Computed values

| Formula | Symmetry | System | Functional | Result |
|---|---|---|---|---|
| Hf1 Se3 Sn1 | P-1 | - | rVV10 | lattice parameter a 3.899 Å; lattice parameter b 7.504 Å; lattice parameter c 9.512 Å |
| C2 N2 Ta1 Ti3 | R-3m | Zr-for-Ta substitution, on 1 of 4 sublattice sites | r2SCAN meta-GGA | lattice parameter a 3.068 Å; lattice parameter c 29.98 Å; average distance from the dopant site to its 6 nearest neighbors 2.253 Å; per-atom volume change ΔV/V_0 1.066 % |
| Cd2 S1 Se1 | Pmm2 | Ga-for-Cd substitution (site 5 of 6), on 1 of 16 sublattice sites | r2SCAN meta-GGA | lattice parameter a 4.248 Å; lattice parameter b 8.490 Å; lattice parameter c 11.96 Å; average distance from the dopant site to its 4 nearest neighbors 2.456 Å; per-atom volume change ΔV/V_0 -0.364 % |
| Au5In | P4/mmm | Ag substituting for Au (next to 9 Au and 1 In), 1 in 20 | r2SCAN meta-GGA | lattice parameter a 3.600 Å; lattice parameter c 8.540 Å; average distance from the dopant site to its 10 nearest neighbors 2.894 Å; per-atom volume change ΔV/V_0 -0.068 % |